Computed values

Within PW91, Au2PdSn in C2/m, #12 (0.5 GPa) is found to have a DOS near EF (about ±0.2 eV) of 0.413 states/eV per atom and an average vF of 8.474 10⁵ m/s.

Within r2SCAN meta-GGA, B2 MgAg in Pm-3m, #221 is found to have a DOS near EF (about ±0.2 eV) of 0.270 states/eV per atom and an average vF of 13.23 10⁵ m/s.

Within r2SCAN meta-GGA, rock-salt InAs in Fm-3m is found to have a DOS near EF (about ±0.2 eV) of 0.539 states/eV per atom and an average vF of 7.903 10⁵ m/s.

Ag2CuNbO4 in P-6m2, #187 was studied in DFT (PBE) (remark: doubtful), where its DOS near EF (about ±0.2 eV) equals 0.269 states/eV per atom.

cubic calcium ruthenium trioxide (lattice parameters set to SrRuO3 values) was studied in r2SCAN meta-GGA, where its DOS near EF (about ±0.2 eV) equals 0.239 states/eV per atom, its spin polarization around the Fermi energy equals -60.40 % and its maximum local spin moment equals 1.644 Bohr magnetons.

ordered Mo0.5W0.5Co2 in F-43m, #216 was studied in r2SCAN meta-GGA, where its DOS near EF (about ±0.2 eV) equals 1.002 states/eV per atom, its spin polarization around the Fermi energy equals -9.81 % and its maximum local spin moment equals 1.692 Bohr magnetons.

Within DFT (PBE), B20 MnSi in P213 is found to have a DOS near EF (about ±0.2 eV) of 0.618 states/eV per atom, a spin polarization around the Fermi energy of -51.83 % and a maximum local spin moment of 0.994 Bohr magnetons. Experimentally, it has an ordered moment of 0.4 μB (cubic B20, for Mn, helimagnetic ordered state).

ZrTlAlAs2 in P-4m2, #115 was studied in DFT (PBE), where its DOS near EF (about ±0.2 eV) equals 0.772 states/eV per atom.

NiAg9 in P-6m2, #187 was studied in r2SCAN meta-GGA, where its DOS near EF (about ±0.2 eV) equals 0.397 states/eV per atom, its spin polarization around the Fermi energy equals -25.50 % and its maximum local spin moment equals 0.535 Bohr magnetons.

Within RPBE, BaSrZrNbO6 in F-43m, #216 is found to have a DOS near EF (about ±0.2 eV) of 0.206 states/eV per atom.

bcc antimony was studied in SCAN, where its DOS near EF (about ±0.2 eV) equals 0.580 states/eV per atom and its average vF equals 14.91 10⁵ m/s.

Ag2Cu3InSn2 in Pm was studied in vdW-DF-cx, where its DOS near EF (about ±0.2 eV) equals 0.339 states/eV per atom.